First-principles data

Q: What does r2SCAN+rVV10 give for C<sub>20</sub>H<sub>28</sub>CoN<sub>4</sub>O<sub>12</sub> [P-1]?
A: The local magnetic moment on Co is 2.61 Bohr magnetons.

Q: What does r2SCAN+U+rVV10 give for NaTiI<sub>4</sub> [P2/m]?
A: The local magnetic moment on Ti is 0.98 Bohr magnetons.

Task: estimate the r2SCAN+rVV10 result for Rb<sub>2</sub>YPuSe<sub>4</sub> [P2/m].
Answer: local magnetic moment on Pu 4.82 Bohr magnetons

Q: What does DFT-r2SCAN give for LaSc<sub>2</sub>Ag<sub>2</sub> [P4/mbm]?
A: The local magnetic moment on La is 0.34 Bohr magnetons and the local magnetic moment on Sc is 0.14 Bohr magnetons.